Simulation summary

wurtzite AlN (P63mc), Ga on Al's site next to a vacancy of N, charge 0, spin 1/2, about C1 symmetry, nucleus: N with 3 Al at 1.86 to 1.88 Å and 1 Ga at 1.97 Å, 1.97 Å from the atom with the most spin; PBEsol on HSE06 geometries; ¹⁴N isotropic hyperfine coupling constant: 18.1 MHz; axial part b of the ¹⁴N hyperfine interaction (A∥ = a_iso + 2b): 2.27 MHz; ¹⁴N nuclear quadrupole coupling constant: 1.08 MHz; local spin population from Voronoi analysis: 0.050 electrons
h-BN (P63/mmc), Si on B's site, at the measured lattice, charge 0, spin 1/2, about C3v symmetry, nucleus: N with 3 B at 1.45 Å, 3.8 Å from the atom with the most spin, mean of 6 alike; HSE; ¹⁴N isotropic hyperfine coupling constant: 0.73 MHz; axial part b of the ¹⁴N hyperfine interaction (A∥ = a_iso + 2b): 0.17 MHz; ¹⁴N nuclear quadrupole coupling constant: -0.12 MHz; electric field gradient asymmetry parameter: 0.30; local spin population from Voronoi analysis: 0.002 electrons
wurtzite GaN (P63mc), B on Ga's site next to interstitial Ga, charge 0, spin 1/2, about Cs symmetry, nucleus: N with 1 B at 1.32 Å and 2 Ga at 1.88 Å, with the most spin; PBEsol on HSE06 geometries; ¹⁴N isotropic hyperfine coupling constant: 9.36 MHz; axial part b of the ¹⁴N hyperfine interaction (A∥ = a_iso + 2b): 15.1 MHz; local spin population from Voronoi analysis: 0.285 electrons